| formula | space group | functional | remark | energy of mixing from PdSeS and PdTeS in the Pca21 structure [meV/atom] |
|---|---|---|---|---|
| Pd4Te3SeS4 | P1 | DFT-PBEsol | doubtful: the cell and its end members may not have kept one structure | 4.808 |